Calculated properties

Q: What does r²SCAN give for Fr<sub>9</sub>Bi<sub>2</sub>Sb (space group Immm) (-0.75% biaxial strain in the (010) plane)?
A: The V/N is 54.2 Å^3/atom.

Task: estimate the r²SCAN result for GeSc<sub>2</sub>S<sub>4</sub> (space group Fmmm).
Answer: V/N 20.1 Å^3/atom

Q: What does GGA-PBEsol give for Pb<sub>2</sub>ZnHgTe<sub>4</sub> (space group P2/m) (at 6 GPa)?
A: The V/N is 26.3 Å^3/atom.

Task: estimate the MACE-MPA-0 (machine-learned potential) result for Rb<sub>2</sub>FeSe<sub>2</sub>O<sub>6</sub> (space group R-3m).
Answer: V/N 17.2 Å^3/atom

Task: estimate the HISS result for W<sub>2</sub>MoCo<sub>3</sub> (space group Pmm2) (+1.2% biaxial strain in the (010) plane).
Answer: V/N 12.8 Å^3/atom

Q: What does rSCAN give for Cs<sub>2</sub>NaScCl<sub>6</sub> double perovskite?
A: The V/N is 28.7 Å^3/atom.

Task: estimate the GGA-PBEsol result for Co<sub>3</sub>CuO (space group Pm-3m).
Answer: V/N 10.2 Å^3/atom

Task: estimate the N12 result for Hf2Zr2Al3 (space group P6/mmm) (+2% biaxial strain in the (0001) plane).
Answer: V/N 19.8 Å^3/atom

Task: estimate the rigid-ion Morse (force field) result for SnGe3O8 (space group C2/m) (-2% uniaxial strain along [100]).
Answer: V/N 9.9 Å^3/atom

Q: What does r²SCAN+D3(BJ) give for SrPtI<sub>6</sub> (space group R-3m)?
A: The V/N is 43.1 Å^3/atom.

Q: What does GGA-PBEsol give for NiAg<sub>3</sub>Cu<sub>4</sub> (space group P2/m)?
A: The V/N is 13.2 Å^3/atom.

Task: estimate the r²SCAN result for Ti<sub>6</sub>NiBi<sub>2</sub> (space group P-62m).
Answer: V/N 18.3 Å^3/atom

Task: estimate the r²SCAN result for Sr<sub>2</sub>MgSe<sub>3</sub> (space group Immm).
Answer: V/N 27.5 Å^3/atom

Q: What does GGA-PBEsol give for Pb<sub>2</sub>Zn<sub>3</sub>S<sub>5</sub> (space group R3m) (at 1.5 GPa)?
A: The V/N is 23.4 Å^3/atom.

Q: What does GGA-PBEsol give for InFeIr<sub>2</sub> (space group Pm-3m)?
A: The V/N is 14.9 Å^3/atom.

Task: estimate the MACE-MPA-0 (machine-learned potential) result for MgHgGe2As4 (space group I-4).
Answer: V/N 26.1 Å^3/atom